Calculated properties

| Compound | Space group | Theory | Result |
|---|---|---|---|
| RhMnLaP2 | I-4m2, no. 119 | DFT-r2SCAN | average Bader volume of La 21.4 Å3; average Bader volume of Mn 11.0 Å3; average Bader volume of Rh 17.6 Å3; average Bader volume of P 19.7 Å3 |
| NpY3Tl4Se8 | R-3m, no. 166 | r2SCAN+rVV10 | electric field gradient Vzz at Y 1.02 ×10²¹ V/m²; asymmetry parameter of the electric field gradient at Y 0.27 |